Compound  Symmetry  System  Method  Remark  Result
zinc-blende SiGe  F-43m  neutral Ge vacancy, 32-atom cell  DFT-PBE  doubtful: the moment doesn't fit the electron count, so bands are partly filled on this k-mesh  net spin magnetization integrated over the cell 0.667 μB; max. atomic spin moment ms 0.038 μB
In2SeS  R3m  isolated sheet, 4-layer  PBE+D3(BJ)  doubtful  ionization energy 5.3 eV
W-Mo compound WMo  -  slab cut parallel to the (001) plane, ~10 Å thick ({211} of the parent cubic lattice), outermost W replaced by V  DFT-PBEsol  -  nearest-neighbor distance averaged over all atoms 2.521 Å; thickness between the outermost atoms 8.386 Å; substituent–host nearest-neighbor distance in the film 2.391 Å
GeSi5  C2/m  substitutional phosphorus on the silicon site (site 2 of 5), sublattice concentration 1/30  DFT (LDA)  doubtful: it includes the strain energy of another functional's geometry  substitutional energy 0.0 eV
Ru  -  (10-10) facet, 18.8 Å thick film  RPBE  doubtful: it includes the strain energy of another functional's geometry  surface energy 2.9 J/m²
zinc-blende GaAs  F-43m  Cd substituting for Ga, 1 in 16  DFT (LDA)  doubtful: it includes the strain energy of another functional's geometry  substitutional energy 1.0 eV
beta-Si3N4  -  neutral lithium interstitial, supercell of 28 atoms, under silicon-rich conditions  DFT-PBE  -  defect formation enthalpy ΔHf 2.2 eV
MnAs (manganese arsenide)  Pnma  (100) facet, 5.4 Å thick film  DFT-PBEsol  -  surface energy 2.1 J/m²
Ga4TeSe2S  P3m1  substitutional zinc on the gallium site (site 3 of 4), sublattice concentration 1/16  r²SCAN+D3(BJ)  -  calculated largest gap near EF 0.645 eV; calculated highest occupied to lowest unoccupied eigenvalue gap 0.000 eV
YNi2B2C  I4/mmm  (100) facet, 5.3 Å thick film  DFT-r2SCAN  -  work function 4.1 eV
Ga4AlAs4Sb  P1  neutral antimony-on-gallium antisite (site 1 of 4), simulation box of 30 atoms  DFT-PBEsol  -  mean radial shift ⟨Δr⟩ of the defect's first neighbours (negative if inward) 0.263 Å; maximum host-atom displacement 0.392 Å
Mg-Au-Zn-Sn compound Mg2AuZnSn2  R3m  substitutional manganese on the magnesium site (4-fold site), sublattice concentration 1/8  DFT-PBE  -  DOS near EF (about ±0.4 eV) 0.281 states/eV per atom; near-EF spin polarization 11.16 %; net spin magnetization integrated over the cell 3.945 μB; max. atomic spin moment ms 4.136 μB